DFT results

ωB97X-D3(BJ) predicts that the complex of Hf(CH₃)F₃ with Ga(CH₃)₂F formed when HfF₄ and Ga(CH₃)₃ exchange ligands in the gas phase (calculated as a singlet) has a Ga–F separation for the bond created by the reaction of 1.98 Å and a Mayer bond order of the new Ga–F bond made by the reaction of 0.41.